An O atom (bonded to 1 Ga and 2 Zn; 2.73 Å from the defect) at interstitial H (charge +1; as a hydroxyl; nearest metals Zn at 2.3 Å, Zn at 2.4 Å, Zn at 2.4 Å, Zn at 2.6 Å and Zn at 2.7 Å) in amorphous In-Ga-Zn oxide (In:Ga:Zn = 1:1:4) was studied in r²SCAN (remark: such values missed their lab check; a learned potential made the glass; includes a lasting rearrangement of the glass), where its ¹⁷O C_Q equals 4.33 MHz and its electric-field-gradient (EFG) asymmetry η equals 0.75.